Computed values

crystal, symmetry, case, functional, result
Bi2GeO5, "Cmc21, orthorhombic", "+3% (001) biaxial strain, out-of-plane dimension fixed", r²SCAN, mean distance to the nearest neighbour 1.954 Å; shortest distance from O to its first shell of neighbours 1.745 Å; longest distance from O to its first shell of neighbours 2.865 Å
RbScSe2, "P-3m1, trigonal", using the KScSe2 cell parameters, r²SCAN, mean distance to the nearest neighbour 2.873 Å; mean distance from the Rb site to its 6 nearest neighbours 3.322 Å
GaPO4, I-4, "+1.5% uniaxial strain along [110], other dimensions held", HSE06, mean distance to the nearest neighbour 1.575 Å; shortest distance from Ga to its first shell of neighbours 1.819 Å; longest distance from Ga to its first shell of neighbours 1.819 Å
Cd2MgSe2Te, "Immm, orthorhombic", using the Pb2MgSe2Te cell parameters, r²SCAN, mean distance to the nearest neighbour 2.968 Å; mean distance from the Cd site to its 6 nearest neighbours 3.056 Å
LiInSSe, "I212121, orthorhombic", "[100] axis strained by +3%, remaining dimensions unchanged", r²SCAN, mean distance to the nearest neighbour 2.516 Å; shortest distance from Se to its first shell of neighbours 2.587 Å; longest distance from Se to its first shell of neighbours 2.594 Å
BaCaAg2As2, "P-3m1, trigonal", "+2% (11-20) biaxial strain, out-of-plane dimension fixed", r²SCAN, mean distance to the nearest neighbour 2.882 Å; shortest distance from Ag to its first shell of neighbours 2.652 Å; longest distance from Ag to its first shell of neighbours 2.669 Å
CdHg3Se2Te2, Cmm2, on the lattice of MgHg3Se2Te2, r²SCAN, mean distance to the nearest neighbour 2.703 Å; mean distance from the Cd site to its 4 nearest neighbours 2.735 Å
orthorhombic LaGaO3, Pnma, +1.2% shear strain between [100] and [010], PBEsol, mean distance to the nearest neighbour 2.062 Å; shortest distance from La to its first shell of neighbours 2.393 Å; longest distance from La to its first shell of neighbours 2.804 Å
Ga4P3As, "P-43m, cubic", using the Ga4P3Sb cell parameters, r²SCAN, mean distance to the nearest neighbour 2.428 Å; mean distance from the As site to its 4 nearest neighbours 2.475 Å
KRbCdZn2Se4, "Cm, monoclinic", using the KRbMgZn2Se4 cell parameters, r²SCAN, mean distance to the nearest neighbour 2.691 Å; mean distance from the Cd site to its 10 nearest neighbours 3.102 Å
Nb2W3Mo4, "P-3m1, trigonal", "+1% (0001) biaxial strain, out-of-plane dimension fixed", r²SCAN, mean distance to the nearest neighbour 2.744 Å; shortest distance from W to its first shell of neighbours 2.737 Å; longest distance from W to its first shell of neighbours 3.206 Å
La2Rh6BC, "Fm-3m, cubic", using the Sm2Rh6BC cell parameters, PBEsol, mean distance to the nearest neighbour 2.238 Å; mean distance from the La site to its 12 nearest neighbours 2.945 Å